Computed values

a-Mo$_{73}$Si$_{27}$ | r2SCAN (remark: a learned potential made the glass) | density 8.562 g/cm³ | mean coordination 12.5 | mean bond length 2.806 Å | formation energy -0.0442 eV/atom
non-crystalline ZnO-HfO$_{2}$ (molar ratio 77:23) | r²SCAN+rVV10 (remark: a learned potential made the glass) | density 6.644 g/cm³ | Young's modulus 97.0 GPa | mean coordination of the cations 4.63 | mean bond length 2.019 Å | formation energy -2.18 eV/atom
non-crystalline As$_{59}$Se$_{33.2}$Te$_{7.8}$ | HSE06 (remark: a learned potential made the glass) | computed gap without tail states 1.86 eV
amorphous B63Al37 oxynitride with 24% N | r2SCAN (remark: a learned potential made the glass) | static dielectric constant 6.20
amorphous Cu43B30Ni16Zr11 | r2SCAN (remark: a learned potential made the glass) | density 7.583 g/cm³ | mean coordination 11.4 | mean bond length 2.462 Å | formation energy -0.101 eV/atom
amorphous Si78Ca22 oxynitride with 62% N | r²SCAN+rVV10 (remark: a learned potential made the glass) | density 2.962 g/cm³ | Young's modulus 156 GPa | mean coordination of the cations 4.50 | mean bond length 1.945 Å | formation energy -1.86 eV/atom
amorphous Si52Sr30Y18 oxide | a learned potential | density 3.596 g/cm³ | number density 68.38 atoms/nm³ | mean coordination of the cations 5.388
amorphous Ga50Sn27W14Hf9 oxide | r2SCAN (remark: a learned potential made the glass) | static dielectric constant 12.9